We ran r²SCAN+SOC on Zr at the Ta position (ZrTa) in TaRu3Al2 (No. 123) (site fraction 1/4) and found that its ΔE_sub is 0.27 eV.
When P at the S position (PS) in Ti3AgS6 (No. 163) (site fraction 1/24) is calculated with PET-OMat-S (machine-learned potential), the ΔE_sub is 1.42 eV.
We ran r²SCAN+rVV10 on Sr at the La position (SrLa) in Ba2LaTaO6 (No. 148) (site fraction 1/4) (remark: doubtful: it includes the strain energy of another functional's geometry) and found that its ΔE_sub is 3.95 eV.
When Na at the Ca position (NaCa) in cotunnite-type calcium difluoride (site fraction 1/8) is calculated with r²SCAN+D3(BJ)-ATM, the ΔE_sub is 7.41 eV.